DFT results

Compound  Space group  System  Theory  Result
cubic BaVO3  -  -  SCAN  electronic DOS in a window of about ±0.2 eV centered on the Fermi energy 0.300 states/eV per atom; degree of spin polarisation around E_F 98.72 %
Sc2InTe (scandium indium telluride)  R3m, #160  -  r2SCAN meta-GGA  electronic DOS in a window of about ±0.2 eV centered on the Fermi energy 0.738 states/eV per atom; mean carrier speed at the Fermi energy 2.748 10⁵ m/s
Ta-Zn-Pd compound TaZnPd6  P-6m2, #187  -  r²SCAN+rVV10  electronic DOS in a window of about ±0.2 eV centered on the Fermi energy 0.271 states/eV per atom
Y-Pd-Mg compound Y3Pd2Mg4  C2/m, #12  on the lattice of Y3Pd2Zn4  DFT (PBEsol)  electronic DOS in a window of about ±0.2 eV centered on the Fermi energy 0.693 states/eV per atom
Co-Au-Al compound Co2AuAl4  Imm2, #44  -  r²SCAN+rVV10  electronic DOS in a window of about ±0.2 eV centered on the Fermi energy 0.452 states/eV per atom
Mo-Ru-Co compound MoRuCo  Amm2, #38  +0.5% biaxial strain in the (001) plane  r2SCAN meta-GGA  electronic DOS in a window of about ±0.2 eV centered on the Fermi energy 0.949 states/eV per atom; strain energy per atom 1.083 meV/atom; ⟨σ_∥⟩ (tension positive) 2.603 GPa
palladium monogermanide (PdGe)  Cmcm, #63  -  r2SCAN meta-GGA  electronic DOS in a window of about ±0.2 eV centered on the Fermi energy 0.519 states/eV per atom; modulus of rigidity (Hill average) 25.77 GPa; E_VRH 72.75 GPa; Poisson's ratio ν_H in the Hill approximation 0.412; v_L (polycrystal) 4.415 km/s; transverse elastic wave velocity in the polycrystal 1.711 km/s
LaRhNiSnSb  P4/nmm, #129  -2% biaxial strain in the (100) plane  r2SCAN meta-GGA  electronic DOS in a window of about ±0.2 eV centered on the Fermi energy 0.610 states/eV per atom; strain energy per atom 11.27 meV/atom; ⟨σ_∥⟩ (tension positive) -4.441 GPa
Mg-Pt-Al compound Mg2PtAl  P63/mmc, #194  -  DFT (PBEsol)  electronic DOS in a window of about ±0.2 eV centered on the Fermi energy 0.281 states/eV per atom
Ti-Pd-Ag compound TiPd2Ag4  C2/m, #12  +1% uniaxial strain along [010]  BLYP  electronic DOS in a window of about ±0.2 eV centered on the Fermi energy 0.472 states/eV per atom
YGe3 (yttrium germanide)  Cmcm, #63  -  HSE06 hybrid DFT  electronic DOS in a window of about ±0.2 eV centered on the Fermi energy 0.296 states/eV per atom
Fe2AgAl3  P4/mmm  -  LDA (VWN)  electronic DOS in a window of about ±0.2 eV centered on the Fermi energy 0.820 states/eV per atom; degree of spin polarisation around E_F -39.22 %; largest local magnetic moment (spin contribution) 0.338 μB
BaSrCdLaTe4  P2/m, #10  -  rSCAN  electronic DOS in a window of about ±0.2 eV centered on the Fermi energy 0.553 states/eV per atom
V2InC (vanadium indium carbide)  P63/mmc, #194  -  r2SCAN meta-GGA  electronic DOS in a window of about ±0.2 eV centered on the Fermi energy 0.635 states/eV per atom
Pd6SbTe2  I4mm, #107  +1% biaxial strain in the (001) plane  HISS  electronic DOS in a window of about ±0.2 eV centered on the Fermi energy 0.308 states/eV per atom; strain energy per atom 1.114 meV/atom; ⟨σ_∥⟩ (tension positive) 0.837 GPa
CoAsS3  C2/m  -  LAK  electronic DOS in a window of about ±0.2 eV centered on the Fermi energy 0.125 states/eV per atom
Fe-Pd compound Fe3Pd  P2/m, #10  -  LDA (VWN)  electronic DOS in a window of about ±0.2 eV centered on the Fermi energy 0.856 states/eV per atom; mean carrier speed at the Fermi energy 3.155 10⁵ m/s; degree of spin polarisation around E_F -46.62 %; largest local magnetic moment (spin contribution) 2.648 μB
Sm-type lithium  -  -  HSE03  electronic DOS in a window of about ±0.2 eV centered on the Fermi energy 0.432 states/eV per atom; mean carrier speed at the Fermi energy 8.761 10⁵ m/s; energy relative to bcc -5.41 meV/atom
W-Nb-Pt compound W3Nb3Pt2  Pmm2, #25  -  r2SCAN meta-GGA  electronic DOS in a window of about ±0.2 eV centered on the Fermi energy 1.116 states/eV per atom; modulus of rigidity (Hill average) 103.3 GPa; E_VRH 273.9 GPa; Poisson's ratio ν_H in the Hill approximation 0.325; v_L (polycrystal) 5.087 km/s; transverse elastic wave velocity in the polycrystal 2.588 km/s
Y-Ag-Ga compound YAg2Ga2  I4/mmm, #139  at 10 GPa  WC  electronic DOS in a window of about ±0.2 eV centered on the Fermi energy 0.514 states/eV per atom
PdAl  P213  -  WC  electronic DOS in a window of about ±0.2 eV centered on the Fermi energy 0.269 states/eV per atom
Zn2GeAs3  Cm, #8  on the lattice of Zn2SnAs3  MVS  electronic DOS in a window of about ±0.2 eV centered on the Fermi energy 0.464 states/eV per atom
Ti6Sn2As (titanium tin arsenide)  P-62m, #189  -  HSEsol  electronic DOS in a window of about ±0.2 eV centered on the Fermi energy 0.334 states/eV per atom
ordered PdNiGe0.5Si0.5  P4mm, #99  -  HSE06 hybrid DFT  electronic DOS in a window of about ±0.2 eV centered on the Fermi energy 0.107 states/eV per atom